optB86b-vdW predicts that Ge1 Se2 Sn1 in #166 (+3.6% axial strain in the [112̄0] direction) has a strain energy of 6.675 meV atom⁻¹ and a uniaxial stress (+ tensile, − compressive) of 2.385 GPa.
PET-OMAD-S (machine-learned potential) gives B2 Ga3 In1 P6 in #156 a C44 of 41.96 GPa, a VRH Poisson's ratio of 0.273, a hardness (Vickers, empirical estimate) of 7.401 GPa, a longitudinal sound velocity vl (polycrystalline) of 6.161 km/s, a polycrystalline transverse sound velocity of 3.444 km/s and a Debye temperature from elastic constants of 437.2 K.
SevenNet-0+D3(BJ) (machine-learned potential) predicts that La1 Na1 O6 Ti2 in #38 (-2.4% (010) biaxial strain) has a strain energy of 14.17 meV atom⁻¹ and a half-trace of the in-plane stress tensor (compression negative) of -8.411 GPa.
MACE-MPA-0 (machine-learned potential) gives Al2 Co1 in #164 (pressurized to 8 GPa) (remark: without LO-TO splitting) an ω_max(Γ) of 363 1/cm.
rigid-ion Morse (force field) predicts that O1 Zn1 (+3% (112̄0) biaxial strain) has a strain energy of 11.61 meV atom⁻¹ and a half-trace of the in-plane stress tensor (compression negative) of 5.617 GPa.
optB88-vdW gives GeSi7 in R3 an electronic DOS in a window of about ±0.2 eV centered on the Fermi energy of 0.094 states/eV per atom.
GGA-PBEsol predicts that As1 Ga1 in #194 (pressurized to 12 GPa) has a Fermi-level density of states of 0.364 states/eV per atom.
SevenNet-l3i5 (machine-learned potential) predicts that Ge1 O3 Pb1 in #161 has a C44 of 59.22 GPa, a VRH Poisson's ratio of 0.304, a longitudinal sound velocity vl (polycrystalline) of 4.807 km/s, a polycrystalline transverse sound velocity of 2.552 km/s and a Debye temperature from elastic constants of 372.6 K.